Calculated properties

adsorbate-free Ta(110) surface, ordered monolayer of the phosphonic acid C8H19O3P (R-PO(OH)2 → RPO3H* + ½ H2, R = octyl), 3.72 molecules per nm², 2 per cell | rev-vdW-DF2 (remark: this kind of calculation missed its lab check; such changes were mostly too negative) | Φ_coated − Φ_uncoated: -2.50 eV
polar orthorhombic HfO2 (space group 29) with cation-site Ca at 6.25% and compensating O vacancies on 3.12% of the O sublattice, (001) film at 0% biaxial strain, one quasi-random Hf30Ca2O62 cell, single domain, axis 1 the long one and 3 along the polarization as counted from fluorite | r²SCAN (remark: not checked against measurements) | clamped-film piezoelectric coefficient d33,f along the film normal: -2.74 pm/V
bare monoclinic WO3(001), ordered monolayer of the amine C18H39N (R-NH2 → RNH2*, R = octadecyl), 3.69 molecules per nm², 2 per cell | BEEF-vdW on rev-vdW-DF2 geometries (remark: not checked against measurements) | ΔE_rxn per molecule (vs uncoated surface + gas, negative if favourable): -2.21 eV
a-Al2O3 with an OH site density of 7.2 sites/nm², reaction O-H* + Hf(NMe2)4 → O-Hf(NMe2)3* + HNMe2 (Hf(NMe2)4 = tetrakis(dimethylamido)hafnium) at a full inhibitor layer of acetic acid (bound by AcOH + OH* → C2H3O2* + H2O; 5.4 per nm²), 1.11 nm² cell, gas at 10 Pa | transition-state theory on ωB97M-V//r2SCAN+rVV10 (remark: not checked against measurements; a surface atom is drawn up, over an unknown barrier; one patch of a glass that a learned potential made; the reference layer relaxed to a lower form; the slab has a lower form; with estimated vibrations) | decadic logarithm of the reverse reaction rate constant, k in s⁻¹, at 250 °C: 4.4
amorphous InGaZnO4 of low density (4.75 g/cm³), In atom (bonded to 4 O at 2.02 to 2.10 Å), defect-free, quenched sample 2 | LAK on r2SCAN geometries (remark: such values missed their lab check, which had only other elements; a learned potential made the glass) | ¹¹⁵In nuclear quadrupole coupling constant (C_Q): -263 MHz
H2SO5-induced Ge–Ge bond oxidation in a GeH2(GeH3)-GeH3 cluster modeling elemental Ge under aqueous conditions, 3 further explicit waters, etchant at 1 mol/L, its parts already together, one-step oxidation | ωB97M-V/C-PCM//B3LYP-D4 (remark: this method missed its lab check; the change with temperature is unreliable; B3LYP-D4 and ωB97M-V disagree, so the saddle may be misplaced; probably too high, as this functional overestimates saddles with a long O-O bond; ωB97M-V's barriers for Ge and SiGe are far above those from measured etch rates) | per-bond log10 TST rate (rate in s⁻¹) for 1 M preassociated etchant at T = 80 °C: -12.8 | per-bond log10 TST rate (rate in s⁻¹) for 1 M preassociated etchant at T = 130 °C: -10.6
the aqueous equilibrium [MoO2(C2O4)(OH)(H2O)]⁻ ⇌ [MoO3(C2O4)(H2O)]²⁻ + H⁺, ligand, in any protonation state: oxalate | PBE0-D3(BJ)/SMD//B3LYP-D4 with 12 explicit outer waters (remark: the same calculation in ωB97M-V/SMD missed its lab check; the method's mean absolute error on like measurements is 2.2 log units) | acid dissociation exponent at 25 °C: 1.7
4H-SiC (P63mc), Se on C's site, on the hexagonal site of C, net spin 1 μB at charge +1 and 0 μB at charge 0 | DD-r2SCAN (remark: from an extrapolated curve; such barriers missed their lab check, and real ones can be far lower) | classical barrier for electron capture at charge state +1 (configuration-coordinate diagram): 0.04 eV
Si, nearest-neighbor Zn_Si–Zn_Si pair, charge +1, spin 1/2, about C2h symmetry, nucleus: Zn with 3 Si at 2.37 to 2.41 Å and 1 Zn at 2.77 Å, part of the defect, 2.37 Å from the atom with the most spin, mean of 2 alike | PBEsol on HSE06 geometries (remark: probably depends on the cell's size; sensitive to the k-mesh; the isotropic part lacks core polarization) | isotropic hyperfine coupling constant of ⁶⁷Zn: -5.04 MHz | axial hyperfine parameter b(⁶⁷Zn) (where A∥ = a + 2b): 4.10 MHz
amorphous SiO2 with one OH group to six Si (modelled as Si36O75H6), reaction Si-O + HCl → Si-Cl + H-O of one molecule with one Si-O bond, at one 1.64 Å bond picked as typical, with the attacked Si bonded to 4 O, and the leaving O to 2 Si at an angle of 132° to the bond, in the product | r2SCAN+rVV10 (remark: the glass is a bond-switching model) | Bader charge on the attacked Si atom: 3.19 e | Bader charge on the leaving O atom: -1.47 e | atoms-in-molecules (AIM) net charge of the molecule's chlorine: -0.75 e | Bader charge q(H) of the transferred atom: 0.64 e
surface reaction Co(CO)3(NO)_ads → Co(CO)2(NO)_ads + CO_ads at the Al/Co-terminated (110) surface of CoAl | harmonic transition-state theory on rev-vdW-DF2 (remark: this method missed its lab check on barriers) | log10 k_fwd (s⁻¹) at 200 °C: 10.3 | log10 k_fwd (s⁻¹) at 300 °C: 10.6 | log10 k_fwd (s⁻¹) at 400 °C: 10.8 | log10 of the site-normalized backward rate constant in s⁻¹ at unit coverages, 300 °C: -2.3 | log10 of the reactive sticking probability at 300 °C: 0.0
bare Mo(110), C atom (bonded to 3 H and C; one of 2 alike) of intact adsorbed AlMe2(OiPr), coverage 0.89 per nm² | r2SCAN ΔSCF on r2SCAN+rVV10 geometries (remark: not checked against measurements; at best metastable, as a reacted form is lower) | core-level C 1s binding-energy shift (relative to C bonded to 3 H and C in gaseous AlMe2(OiPr), after adding the adsorbate-free surface's work function): -0.74 eV | initial-state part of the C 1s shift (relative to C bonded to 3 H and C in gaseous AlMe2(OiPr), after adding the adsorbate-free surface's work function): 1.25 eV | final-state (screening) part of the C 1s shift (relative to C bonded to 3 H and C in gaseous AlMe2(OiPr), after adding the adsorbate-free surface's work function): -1.99 eV
the gas-phase dissociative ionization e⁻ + Cp → C5H4 (SMILES [C]1C=CC=C1) + H⁺ + 2 e⁻, parent molecule: cyclopentadienyl radical | PBE0-D3(BJ)//ωB97X-D3(BJ) (remark: not checked against measurements) | reaction threshold energy from thermochemistry at 0 K: 18.34 eV
V_O near the a-SiO2/a-InGaZnO4 interface, model 2, 5.2 Å into the amorphous InGaZnO4 from interface 1, at a site bonded to 1 Ga + 1 In + 2 Zn | TASK (remark: one site in one model; a metastable level in HSE06; not converged with the cell's size; the same calculation in HSE06 missed its lab check) | Et − Ev (+1/0), a-InGaZnO4: 1.25 eV
Cl substituting for Cu at the (211) twin boundary in θ-CuAl2, 1.36 solute atoms per nm² | r²SCAN (remark: may include another fault beside the boundary) | d_min(Cl-Al): 2.28 Å | additional expansion perpendicular to the boundary plane vs. the clean boundary: 0.20 Å
gas-phase dissociative attachment (e + AuCl(NH3) → Cl + Au(NH3)⁻, anion made up of weakly associated fragments) | CCSD(T)//ωB97X-D3(BJ) (remark: not checked against measurements) | reaction threshold energy from thermochemistry at 0 K: 2.31 eV